First-principles data

r2SCAN+rVV10 run on single Ta adatom on 1.5% biaxially tensile-strained Ir(111) finished: nearest Ir neighbor distance in the transition-state geometry of the most favorable hop = 2.32 Å, height above the topmost atom of the clean surface at the saddle point of the lowest-barrier hop = 1.74 Å, q_Bader at the saddle point of the easiest hop = 1.23 e, magnitude of the adatom's Hirshfeld spin moment at the transition state of the lowest-barrier hop = 0.00 μB